First-principles data

Ti2InC MAX phase; r2SCAN; DOS within ~0.2 eV of EF: 0.292 states/eV per atom